amorphous In-Ga-Zn oxide (In:Ga:Zn = 3:1:1), O atom (bonded to 2 In; to 3 In without the defect; 1.92 Å from the defect) at an O vacancy with one H 3.6 Å away (charge -1; as H on metal; the missing O was bonded to 3 In; the metals nearest to the vacant site are Ga at 1.7 Å, In at 1.7 Å, In at 2.3 Å, In at 3.1 Å and In at 3.1 Å) by LAK on r2SCAN geometries (remark: such values missed their lab check; a learned potential made the glass; it may ionize in a larger cell; metals trap two of the electrons, and in HSE06 such forms are almost never as stable as charge +1) => C_Q (e²qQ/h) of ¹⁷O 4.45 MHz
a-InZnO (In:Zn = 5:1), O atom (bonded to 2 In and 1 Zn; 3.80 Å from the defect) at interstitial H (charge -1; as a hydroxyl; nearest metals Zn at 2.3 Å, Zn at 2.6 Å, In at 2.7 Å, In at 2.7 Å and In at 3.0 Å) by HSE06 on r2SCAN geometries (remark: such values missed their lab check; a learned potential made the glass; it may ionize in a larger cell; metals trap two of the electrons, and in HSE06 such forms are almost never as stable as charge +1; includes a lasting rearrangement of the glass) => C_Q (e²qQ/h) of ¹⁷O 3.44 MHz
a-InGaO (In:Ga = 1:5), O atom (bonded to 2 Ga at 1.80 Å), no defects, quench #8 by LAK on r2SCAN geometries (remark: such values missed their lab check; a learned potential made the glass) => C_Q (e²qQ/h) of ¹⁷O -5.87 MHz
non-crystalline In–Ga–Zn oxide with [In]:[Ga]:[Zn] = 2:1:3, O atom (bonded to 3 In and 1 Zn; 3.41 Å from the defect) at interstitial H (charge -1; as a hydroxyl; nearest metals In at 2.3 Å, In at 2.5 Å, Zn at 2.5 Å, Zn at 2.6 Å and Zn at 2.7 Å) by HSE06 on r2SCAN geometries (remark: such values missed their lab check; a learned potential made the glass; metals trap two of the electrons, and in HSE06 such forms are almost never as stable as charge +1) => C_Q (e²qQ/h) of ¹⁷O -1.95 MHz
a-GaZnO (Ga:Zn = 5:1), O atom (bonded to 3 Ga; 2.89 Å from the defect) at an O vacancy (charge +2; the missing O was bonded to 2 Ga and 1 Zn; nearest metals Ga at 2.0 Å, Ga at 2.1 Å, Zn at 2.5 Å, Ga at 3.6 Å and Zn at 3.7 Å) by r2SCAN meta-GGA (remark: such values missed their lab check; a learned potential made the glass) => C_Q (e²qQ/h) of ¹⁷O 5.51 MHz, quadrupolar asymmetry parameter η$_{Q}$ 0.53
non-crystalline In–Ga–Zn oxide with [In]:[Ga]:[Zn] = 1:3:2, O atom (bonded to 1 In, 1 Ga and 1 Zn at 1.87 to 2.03 Å), no defects, quench #6 by r2SCAN with semicore states (remark: such values missed their lab check; a learned potential made the glass) => C_Q (e²qQ/h) of ¹⁷O 5.64 MHz
a-InZnO (In:Zn = 1:1), O atom (bonded to 3 In and 1 Zn at 1.99 to 2.28 Å), no defects, quench #5 by r2SCAN with semicore states (remark: such values missed their lab check; a learned potential made the glass) => C_Q (e²qQ/h) of ¹⁷O -1.92 MHz
a-InGaO (In:Ga = 1:1), O atom (bonded to 1 In and 2 Ga; 2.75 Å from the defect) at an O vacancy with one H 2.6 Å away (charge -1; as H on metal; the missing O was bonded to 2 In and 1 Ga; the metals nearest to the vacant site are Ga at 1.6 Å, In at 1.9 Å, In at 2.0 Å, Ga at 3.6 Å and In at 3.7 Å) by HSE06 on r2SCAN geometries (remark: such values missed their lab check; a learned potential made the glass; metals trap two of the electrons, and in HSE06 such forms are almost never as stable as charge +1) => C_Q (e²qQ/h) of ¹⁷O 5.47 MHz
non-crystalline In–Ga–Zn oxide with [In]:[Ga]:[Zn] = 1:1:2, O atom (bonded to 2 Ga and 1 Zn; 3.40 Å from the defect) at an O vacancy holding one H (charge +1; as H on metal; the missing O was bonded to 1 Ga and 2 Zn; nearest metals Ga at 1.9 Å, Zn at 1.9 Å, Zn at 2.5 Å, Ga at 3.3 Å and Zn at 3.4 Å) by LAK on r2SCAN geometries (remark: such values missed their lab check; a learned potential made the glass) => C_Q (e²qQ/h) of ¹⁷O 4.59 MHz
a-GaZnO (Ga:Zn = 1:5), O atom (bonded to 1 Ga and 3 Zn; 2.75 Å from the defect) at an O vacancy (charge 0; the missing O was bonded to 1 Ga and 2 Zn; nearest metals Ga at 1.5 Å, Zn at 1.5 Å, Zn at 2.2 Å, Zn at 3.2 Å and Zn at 3.6 Å) by LAK on r2SCAN geometries (remark: such values missed their lab check; a learned potential made the glass) => C_Q (e²qQ/h) of ¹⁷O 2.17 MHz
non-crystalline In–Ga–Zn oxide with [In]:[Ga]:[Zn] = 3:2:1, O atom (bonded to 2 Ga and 1 Zn at 1.85 to 2.07 Å), no defects, quench #5 by r2SCAN with semicore states (remark: such values missed their lab check; a learned potential made the glass) => C_Q (e²qQ/h) of ¹⁷O 5.71 MHz
non-crystalline In–Ga–Zn oxide with [In]:[Ga]:[Zn] = 1:4:1, O atom (bonded to 2 Ga and 1 Zn; 2.67 Å from the defect) at an O vacancy holding one H (charge -1; as H on metal; the missing O was bonded to 1 In, 1 Ga and 1 Zn; nearest metals Ga at 1.5 Å, In at 1.8 Å, Zn at 2.3 Å, In at 3.4 Å and Ga at 3.6 Å) by r2SCAN meta-GGA (remark: such values missed their lab check; a learned potential made the glass; metals trap two of the electrons, and in HSE06 such forms are almost never as stable as charge +1) => C_Q (e²qQ/h) of ¹⁷O 5.23 MHz, quadrupolar asymmetry parameter η$_{Q}$ 0.47
a-InZnO (In:Zn = 2:1), O atom (bonded to 3 In and 1 Zn at 1.95 to 2.26 Å), no defects, quench #6 by LAK on r2SCAN geometries (remark: such values missed their lab check; a learned potential made the glass) => C_Q (e²qQ/h) of ¹⁷O 2.14 MHz
amorphous In-Ga-Zn oxide (In:Ga:Zn = 10:1:1), O atom (bonded to 2 In and 1 Ga at 1.85 to 2.13 Å), defect-free, quenched sample 6 by LAK on r2SCAN geometries (remark: such values missed their lab check; a learned potential made the glass) => C_Q (e²qQ/h) of ¹⁷O 4.37 MHz
a-GaZnO (Ga:Zn = 2:1), O atom (bonded to 2 Ga and 1 Zn; 2.77 Å from the defect) at an O vacancy holding one H (charge +1; as H on metal; the missing O was bonded to 2 Ga and 1 Zn; nearest metals Zn at 1.7 Å, Ga at 1.8 Å, Ga at 3.1 Å, Ga at 3.3 Å and Ga at 3.3 Å) by LAK on r2SCAN geometries (remark: such values missed their lab check; a learned potential made the glass) => C_Q (e²qQ/h) of ¹⁷O 5.44 MHz
a-InGaO (In:Ga = 2:1), O atom (bonded to 1 In and 2 Ga at 1.83 to 2.15 Å) (the higher in coupling of 2 such), no defects, quench #7 by r2SCAN with semicore states (remark: such values missed their lab check; a learned potential made the glass) => C_Q (e²qQ/h) of ¹⁷O 5.00 MHz
non-crystalline In–Ga–Zn oxide with [In]:[Ga]:[Zn] = 1:2:1, O atom (bonded to 1 Ga and 2 Zn; 3.48 Å from the defect) at interstitial H (charge -1; as H on metal; nearest metals Zn at 1.6 Å, Ga at 1.8 Å, Ga at 2.6 Å, Ga at 3.2 Å and In at 3.2 Å) by HSE06 on r2SCAN geometries (remark: such values missed their lab check; a learned potential made the glass; usually not the lowest form at this charge; includes a lasting rearrangement of the glass) => C_Q (e²qQ/h) of ¹⁷O 4.59 MHz
amorphous In-Ga-Zn oxide (In:Ga:Zn = 1:3:6), O atom (bonded to 1 Ga and 3 Zn; 2.67 Å from the defect) at an O vacancy (charge 0; the missing O was bonded to 4 Zn; nearest metals Zn at 1.6 Å, Zn at 1.8 Å, Zn at 1.8 Å, Zn at 2.9 Å and Zn at 3.1 Å) by LAK on r2SCAN geometries (remark: such values missed their lab check; a learned potential made the glass) => C_Q (e²qQ/h) of ¹⁷O -2.84 MHz
amorphous In-Ga oxide (In:Ga = 1:2), O atom (bonded to 1 In and 2 Ga at 1.80 to 2.05 Å), defect-free, quenched sample 8 by LAK on r2SCAN geometries (remark: such values missed their lab check; a learned potential made the glass) => C_Q (e²qQ/h) of ¹⁷O 5.10 MHz
a-InZnO (In:Zn = 1:5), O atom (bonded to 1 In and 3 Zn at 1.89 to 2.16 Å), no defects, quench #4 by LAK on r2SCAN geometries (remark: such values missed their lab check; a learned potential made the glass) => C_Q (e²qQ/h) of ¹⁷O 2.11 MHz
non-crystalline In–Ga–Zn oxide with [In]:[Ga]:[Zn] = 2:3:1, O atom (bonded to 1 In and 2 Ga; 3.29 Å from the defect) at interstitial H (charge -1; as a hydroxyl; nearest metals Ga at 2.4 Å, Ga at 2.8 Å, Zn at 2.8 Å, In at 2.9 Å and In at 3.1 Å) by HSE06 on r2SCAN geometries (remark: such values missed their lab check; a learned potential made the glass; it may ionize in a larger cell; metals trap two of the electrons, and in HSE06 such forms are almost never as stable as charge +1; includes a lasting rearrangement of the glass) => C_Q (e²qQ/h) of ¹⁷O 5.00 MHz
amorphous In-Ga oxide (In:Ga = 3:1), O atom (bonded to 3 In and 1 Ga; 2.90 Å from the defect) at interstitial H (charge -1; as H on metal; nearest metals In at 1.8 Å, In at 2.0 Å, Ga at 2.9 Å, In at 3.1 Å and In at 3.3 Å) by LAK on r2SCAN geometries (remark: such values missed their lab check; a learned potential made the glass; usually not the lowest form at this charge) => C_Q (e²qQ/h) of ¹⁷O 1.94 MHz
non-crystalline In–Ga–Zn oxide with [In]:[Ga]:[Zn] = 2:1:2, O atom (bonded to 1 In, 1 Ga and 2 Zn; 3.60 Å from the defect) at an O vacancy holding one H (charge -1; as H on metal; the missing O was bonded to 2 In and 1 Ga; nearest metals Ga at 1.6 Å, In at 1.6 Å, In at 2.8 Å, Ga at 3.2 Å and Zn at 3.5 Å) by HSE06 on r2SCAN geometries (remark: such values missed their lab check; a learned potential made the glass; it may ionize in a larger cell; metals trap two of the electrons, and in HSE06 such forms are almost never as stable as charge +1; the sign means little, as η is near 1) => C_Q (e²qQ/h) of ¹⁷O 1.88 MHz
amorphous form of Ga$_{2}$O$_{3}$, O atom (bonded to 3 Ga; 3.46 Å from the defect) at interstitial H (charge -1; as H on metal; nearest metals Ga at 1.6 Å, Ga at 1.8 Å, Ga at 3.3 Å, Ga at 3.3 Å and Ga at 3.4 Å) by r2SCAN meta-GGA (remark: such values missed their lab check; a learned potential made the glass; usually not the lowest form at this charge) => C_Q (e²qQ/h) of ¹⁷O 5.61 MHz, quadrupolar asymmetry parameter η$_{Q}$ 0.07